DFT results

polar o-phase (Pca21) ZrO₂ (101) film with 8 layers of metal ions and vacuum on both sides, bulk P along [001], H₂O surface density of 5 per 37 Å² on each of the two faces by PBEsol on r²SCAN+rVV10 geometries (remark: the same calculation in r2SCAN+rVV10 missed its lab check; includes the effect of the field from its faces' net charge; it may have no barrier to the lower form; only metastable) => binding energy per adsorbed H₂O relative to the pristine film (negative for favorable binding) -1.118 eV
polar o-phase (Pca21) HfO₂ (011) film with 8 layers of metal ions and vacuum on both sides, polar c direction, ε∥ = +3% (biaxial), each 39 Å² cell carrying 1 extra OH⁻ on its positive surface and 1 extra H⁺ on its negative surface by HSE06 on r²SCAN+rVV10 geometries (remark: not checked against measurements; rough, as the bare film leaves this phase) => reaction energy relative to the bare film per pair of charges added to the surfaces, with uptake of H₂O (negative if favorable) -0.780 eV
a free-standing (0001) film of 6 cation layers cut from wurtzite (P63mc) ZnO, 2×2 cell, with 2 × (F⁻ added on the positive face and H⁺ added on the negative face) per 36 Å² cell by PBEsol on r²SCAN+rVV10 geometries (remark: not checked against measurements; rough, as the bare film leaves this phase) => reaction energy relative to the bare film per pair of charges added to the surfaces, with uptake of HF (negative if favorable) -2.825 eV
free-standing (001) slab of tetragonal (P42/nmc) Hf₀.₅Zr₀.₅O₂ with 6 cation layers, hkl relative to a 3.6 Å × 3.6 Å × 5.2 Å cell, alternating Hf and Zr cation planes, each surface covered with 4 H₂O per 26 Å² cell by LDA on r²SCAN+rVV10 geometries (remark: the same calculation in r2SCAN+rVV10 missed its lab check; the film left that phase as it relaxed, and what it became depends on the search) => binding energy per adsorbed H₂O relative to the pristine film (negative for favorable binding) -1.476 eV
unsupported (0001) nanosheet of 4 cation layers taken from the wurtzite polymorph of GaN (P6_3mc), 2×2 slab, F⁻ on the positive side and H⁺ on the negative side, each at a coverage of 3 per 35 Å² by PBEsol on r²SCAN+rVV10 geometries (remark: not checked against measurements; rough, as the bare film leaves this phase) => reaction energy relative to the bare film per pair of charges added to the surfaces, with uptake of HF (negative if favorable) -3.106 eV